Calculated properties

* In4P3Bi (space group #215): GGA-PBEsol (remark: without LO-TO splitting) top optical phonon 288 cm-1